First-principles data

crystal  symmetry  theory  remark  result
Pu2C2I  C2/c  r2SCAN  One compound that might be among its lowest competing phases, Pu7C3I10 (structure by analogy, space group P-1, with 40 atoms in its primitive cell), went uncalculated, so the energy above the hull may be too low  ΔE$_{hull}$ 0.0 meV atom⁻¹
RhTeS$_2$  R$\bar{3}$m, No. 166  r2SCAN  -  real dielectric function ε$_1$(633 nm) 2.3; imaginary part of the dielectric constant at a wavelength of 633 nm 20
Ir$_4$Sr$_7$O$_{15}$  P2$_1$, No. 4  r2SCAN  -  bulk modulus B 122 GPa
C$_{17}$H$_{14}$S  P$\bar{1}$, No. 2  r2SCAN+rVV10 shifted to the HSE06 gap  -  refractive index at 589 nm in a direction 57° from the a axis 1.74; refractive index at 589 nm at 36° to the c axis 1.89; index of refraction at 32° to the b-axis for a wavelength of 589 nm 2.14
Ti$_3$ZnNa$_2$O$_8$  R3m, No. 160  HSE06  -  computed E$_g$ 4.25 eV
AlPtRuFe  F$\bar{4}$3m, No. 216  r2SCAN  -  net magnetization 0.97 T; spin polarisation P(E$_F$) -49 %
Sc$_2$SrSi$_3$O$_{10}$  P2$_1$/m, No. 11  r2SCAN  -  electron density-of-states effective mass 24 m0; effective density of states in the conduction band at room temperature 3e+21 per cm³; E$_{CB2}$ − E$_{CB1}$ 0.00 eV; valence-band hole effective mass 6.5 m0; hole density-of-states effective mass 6.3 m0; valence band effective density of states N$_v$ at room temperature 4e+20 per cm³
Al$_2$Mn$_2$YC  P4/mmm, No. 123  r2SCAN  -  logarithmic derivative of the magnetic moment with respect to volume 1.32; bulk modulus of elasticity 104 GPa